| formula | symmetry | theory | permittivity at 633 nm (ε1) | permittivity at 633 nm (ε2) |
|---|---|---|---|---|
| Au<sub>3</sub>CuLa | Cmcm, no. 63 | r²SCAN | -4.4 | 14 |
| Pd<sub>3</sub>RhCa<sub>2</sub>Sb<sub>4</sub> | P-4m2, no. 115 | r²SCAN | -5.9 | 8.5 |
| C1 Rh3 Tb1 | Pm-3m | r²SCAN | 16 | 21 |
| GaAuY | P6<sub>3</sub>/mmc, no. 194 | r²SCAN | -3.9 | 16 |
| Ag<sub>2</sub>MgCa<sub>2</sub> | P4/mbm, no. 127 | r²SCAN | -13 | 5.7 |
| In<sub>9</sub>Cu<sub>2</sub>Sr<sub>3</sub> | Immm, no. 71 | r²SCAN | -3.4 | 24 |
| Nb | P6<sub>3</sub>/mmc, no. 194 | r²SCAN | 0.38 | 39 |
| In<sub>2</sub>Pd<sub>3</sub>Ca | P6<sub>3</sub>/mmc, no. 194 | r²SCAN | -9.0 | 7.1 |